Simulation summary

compound	symmetry	functional	phonon energy below which half of the resistivity at 77 K lies [meV]
Y6ScSe8	Fm-3m, cubic	r²SCAN	12